DFT results

Y5Si3H (space group P63/mcm), no spin; DFT (PBE); formation energy: -0.74 eV per atom
tetragonal NaLi₂Au₂ (space group P4/mbm); r2SCAN meta-GGA; formation energy: -0.45 eV per atom